* double perovskite LiBa$_2$ReO$_6$, calculated at 300 K: r2SCAN meta-GGA lattice thermal conductivity 2.8 W/(m K), isotopically pure lattice thermal conductivity 2.8 W/(m K), lattice thermal conductivity in 100 nm grains 2.4 W/(m K), lattice thermal diffusivity 1.1 mm²/s, isochoric heat capacity 2.47 MJ/(m³ K), heat capacity weighted anharmonic linewidth percent of frequency 4.2
* ordered Mg$_{0.5}$Hg$_{0.5}$S (No. 156), free carriers (electrons): HSE06+SOC Seebeck coefficient at 900 K (doping 1e+18 per cm³) -415 μV/K, Seebeck coefficient at 900 K (doping 1e+19 per cm³) -225 μV/K, Seebeck coefficient at 900 K (doping 1e+20 per cm³) -81 μV/K
* Sr$_4$Mg$_3$F$_{14}$ (No. 189): r2SCAN meta-GGA electronic permittivity 2.17, ionic permittivity 7.83, refractive index 1.47, birefringence 0.009, reflectance below the gap 0.036, electronic polarisability 18.5 Å³ per formula unit
* η-carbide W$_3$Mn$_3$C: r2SCAN meta-GGA rms displacement along one axis at 298 K (W) 0.056 Å, rms displacement along one axis at 298 K (Mn) 0.060 Å, rms displacement along one axis at 298 K (C) 0.061 Å
* Zn$_2$SiF$_8$ (No. 12): r2SCAN meta-GGA rms displacement along one axis at 0 K (Zn) 0.044 Å, rms displacement along one axis at 0 K (Si) 0.042 Å, rms displacement along one axis at 0 K (F) 0.060 Å
* Fe2F5·2H2O (C2/c): r2SCAN+U rms displacement along one axis at 0 K (Fe) 0.043 Å, rms displacement along one axis at 0 K (O) 0.079 Å, rms displacement along one axis at 0 K (H) 0.153 Å, rms displacement along one axis at 0 K (F) 0.068 Å
* Ba$_2$GdCl$_7$ (No. 14): r2SCAN+rVV10 rms displacement along one axis at 0 K (Ba) 0.043 Å, rms displacement along one axis at 0 K (Gd) 0.037 Å, rms displacement along one axis at 0 K (Cl) 0.062 Å
* Cd3SiO5 (P4/nmm), electrons: HSE06+SOC Seebeck coefficient at 600 K (doping 1e+18 per cm³) -427 μV/K, Seebeck coefficient at 600 K (doping 1e+19 per cm³) -235 μV/K, Seebeck coefficient at 600 K (doping 1e+20 per cm³) -82 μV/K